* intermetallic CoPt2 (Cmcm), (001) facet, film thickness 5.7 Å: r2SCAN electronic DOS in a window of about ±0.2 eV centered on the Fermi energy 0.910 states/eV per atom, spin polarization around the Fermi energy -39.31 %, largest local magnetic moment (spin contribution) 2.262 Bohr magnetons